Calculated properties

formula & space group & system & theory & remark & result \\
\hline
BaCF & C2/m & - & DFT (PBEsol) & - & volume per atom 21.0 Å³ per atom \\
GaAl4BAs6 & P3m1 & - & PET-MAD-S 1.6 (machine-learned potential) & - & bulk modulus B0 73 GPa \\
FeInO4 & P21/c & lattice parameters set to RuInO4 values & DFT (PBEsol) & - & magnetic moment per atom 0.50 μB/atom \\
CdHg2MgSe4 & I-42m & - & SG4 & doubtful: the gap is so narrow that the bands may be inverted & average electron effective mass 0.03 m_0 \\
Pt3Co7 & Amm2 & - & DFT (PBEsol) & - & ΔEf -0.03 eV atom⁻¹ \\
C12H12N2Te2 & P-1 & +2.4% uniaxial strain parallel to [001] & HSE06+D3(BJ) & - & average electron effective mass 1.04 m_0 \\
CoIrRe6 & P4/mmm & lattice parameters set to Mn6IrCo values & DFT (r2SCAN) & - & average nearest-neighbor distance 2.452 angstrom; average of the 12 shortest interatomic distances from the Re site 2.490 angstrom \\
Cu2HgS5Sc2 & Cm & - & DFT (PBEsol) & doubtful & hole effective mass mh* harmonically averaged over directions 1.482 m_0 \\